Calculated properties

Zn4SnGeO8 (space group F-43m, #216) by DD-r²SCANH → computed band gap E_g 3.74 eV
MgHgZn2S4 (space group I-42m), on the lattice of MgHgZn2Se4 by AM05 → computed band gap E_g 1.14 eV